Simulation summary

- AlAg2Y (Fm-3m), (110) facet, film 11.9 angstroms in thickness: MS0 density of electronic states g(E) within roughly 0.2 eV on either side of the Fermi level 0.478 states/eV per atom
- YPSe4 (P-1), Cl substituting for Se (site 1 of 4), 1 in 16: rVV10 total magnetization of the cell 1 Bohr magnetons, max. atomic spin moment ms 0.198 Bohr magnetons
- CoPt3Ni2 (Cmmm), (010) surface, 5.7 Å film: WC WF 5.27 eV
- GaIn6P5As2 (Cm): HSE calculated max. energy gap near EF 0.729 eV, calculated E_LUMO − E_HOMO 0.729 eV
- MoW3C4 (P-6m2): PET-OMAD-S (machine-learned potential) lowest optical phonon frequency at Γ (imaginary shown as negative) 111.7 cm-1
- Pt2Co (Cmcm), (001) facet, film 9.5 angstroms in thickness: optPBE-vdW WF 5.49 eV
- TiCoGe (Pnma): PBEsol+DMFT long-time d-shell moment in the paramagnet (maximum over sites) 0.184 Bohr magnetons, maximum equal-time d-shell moment 1.618 Bohr magnetons, quasiparticle mass enhancement factor m*/mb 1.309
- SnRh5 (Cmmm), (010) facet, film 5.8 angstroms in thickness: r2SCAN+SOC density of electronic states g(E) within roughly 0.2 eV on either side of the Fermi level 1.421 states/eV per atom
- orthorhombic LaTiO3 (Pnma), Bi substituting for Ti, 1 in 8: r2SCAN+SOC (remark: doubtful: it includes the strain energy of another functional's geometry) energy of substitution 7.94 eV
- BaVNiP2 (I-4m2), (100) surface, 3.9 Å film: MACE-MPA-0 (machine-learned potential) surface formation energy 1.03 J m⁻²
- MgPt2In (I4/mmm), (100) surface, 4.2 Å film: r2SCAN+rVV10 WF 4.07 eV
- GaMg2 (R32), (10-10) facet, film 6.2 angstroms in thickness: HSE (remark: doubtful: it includes the strain energy of another functional's geometry) surface formation energy 0.71 J m⁻²
- Mo4Nb3Ta (P2/m): r2SCAN+SOC density of electronic states g(E) within roughly 0.4 eV on either side of the Fermi level 0.719 states/eV per atom
- HfCo6Si6 (P6/mmm), (10-11) surface, 11.0 Å film: v2-sregTM calculated energy gap 0.00 eV
- CuAu-ordered InCuS2, Re_In center, 1 in every 8 substituted: r²SCAN a 3.916 Å, cell length c 5.434 Å, doped-site bond distance d_avg, averaged over the 4 nearest neighbours 2.281 Å, atomic volume change ΔΩ/Ω0 -1.833 %
- Ru3Ir (P-6m2): HSE density of electronic states g(E) within roughly 0.4 eV on either side of the Fermi level 0.620 states/eV per atom
- SnEuF7 (P21), (001) facet, film 8.1 angstroms in thickness: GGA-PBEsol WF 8.80 eV
- ZrYB4 (P6/mmm), (11-20) facet, film 8.0 angstroms in thickness: SG4 density of electronic states g(E) within roughly 0.2 eV on either side of the Fermi level 0.414 states/eV per atom
- CoRu5Sc6 (Immm): r²SCAN formation energy -0.53 eV atom⁻¹
- Zn2HgCd2Se5 (R3m): r²SCAN formation energy -0.67 eV atom⁻¹
- Nb14B13S (C2): mBEEF density of electronic states g(E) within roughly 0.4 eV on either side of the Fermi level 0.306 states/eV per atom
- Pd3PtSb (C2/m), In_Pd center (next to 6 Pd, 1 Pt and 5 Sb), 1 in every 18 substituted: GGA-PBEsol energy of substitution 0.02 eV
- AlB2-type ZrB2, (10-11) facet, film 12.9 angstroms in thickness: r²SCAN density of electronic states g(E) within roughly 0.2 eV on either side of the Fermi level 0.204 states/eV per atom
- Zn2Mg2Sr (I4/mmm), neutral Sr_Zn center, 25-atom simulation cell: GGA-PBEsol density of electronic states g(E) within roughly 0.4 eV on either side of the Fermi level 0.593 states/eV per atom
- MgIn2Te4 (Ama2): GGA-PBEsol formation energy -0.42 eV atom⁻¹
- Y2InSn2 (P4/mbm), neutral Y-on-In antisite, 30-atom cell: HSE density of electronic states g(E) within roughly 0.4 eV on either side of the Fermi level 0.489 states/eV per atom
- CuRh9Ti2 (P4/mmm), neutral V_Rh center (site 4 of 4), 48-atom simulation cell: SG4 density of electronic states g(E) within roughly 0.4 eV on either side of the Fermi level 0.979 states/eV per atom
- CuRb5Sb2 (R-3m): TASK electron band mass 0.29 m_e
- Sn3Au3In (R-3), (10-11) facet, film 13.1 angstroms in thickness: r²SCAN mean distance to the closest neighbouring atom 2.763 Å, vertical distance between the film's topmost and bottommost nuclei 11.44 Å, shortest interatomic contact 2.732 Å
- Sn7GeSi6 (R3m), Pb_Sn center (site 6 of 7), 1 in every 21 substituted: r²SCAN density of electronic states g(E) within roughly 0.4 eV on either side of the Fermi level 0.147 states/eV per atom
- InBa4O (I41/a), (001) facet, film 18.0 angstroms in thickness: vdW-DF calculated energy gap 0.00 eV
- Ca3W2N6, (101) film, about 8 Å thick (on the ordered crystal's own axes), with P for the outermost N: HISS calculated energy gap 1.57 eV